DFT results

## HfZrN2 in P4/mmm, (110) surface, 6.9 Å film
DFT-PBE results
vacuum work function: 2.30 eV

## NbMnGe in P-62m, (10-10) surface, 11.0 Å film
DFT-r2SCAN results
remark: doubtful
vacuum work function: 3.96 eV

## GaInAsSb in P3m1, (11-20) surface, 6.6 Å film
DFT-PBE results
E$_{vac}$ − E$_{CBM}$: 4.27 eV

## TiCoNiSi$_{6}$ in P3m1, #156, neutral Si vacancy (VSi) (next to 1 Co, 3 Ni and 6 Si), 36-atom cell, from the pure elements
rSCAN results
remark: doubtful: it includes the strain energy of another functional's geometry
energy of formation: 1.86 eV